Simulation summary

Task: estimate the r2SCAN on r2SCAN+rVV10 geometries result for a free-standing (100) film of 6 cation layers cut from polar orthorhombic (Pca21) ZrO2 (polar axis c, 1×2 cell, bare, doped with 1 Ba for Zr and 1 O vacancy per 51 Å² cell, dopants in the middle layers) (remark: not checked against measurements).
Answer: solution energy (taking up rock-salt BaO and giving off monoclinic ZrO2) 1.518 eV per Ba and magnitude of the change on doping in the vacuum-level step 0.81 eV

Task: estimate the r2SCAN on r2SCAN+rVV10 geometries result for a free-standing (101) film of 6 cation layers cut from tetragonal (P42/nmc) Hf0.5Zr0.5O2 (indexed on a 3.6 × 3.6 × 5.2 Å cell, Hf and Zr in alternate planes, bare, doped with 1 Ba for Hf and 1 O vacancy per 45 Å² cell, dopants in the middle layers) (remark: not checked against measurements; includes the doped film's leaving its phase).
Answer: solution energy (taking up rock-salt BaO and giving off monoclinic HfO2) 0.052 eV per Ba and magnitude of the change on doping in the vacuum-level step 0.37 eV